m-hafnium oxide, complex formed by Hf-site Y and Cu in an interstitial position (Y_Hf–Cu_i), charge -1, spin 1/2, about C1 symmetry, nucleus: Hf with 7 O at 2.08 to 2.27 Å and 1 Cu at 2.70 Å, 2.7 Å from the atom with the most spin / HSE06 (remark: hardly checked against measurements for such a metal; this charge is never the stable one; the orbital term is left out, and may be large; the isotropic part lacks core polarization) / isotropic hyperfine coupling constant of ¹⁷⁷Hf -1.13 MHz / axial part (A∥ − A_iso)/2 of the ¹⁷⁷Hf hyperfine tensor 4.25 MHz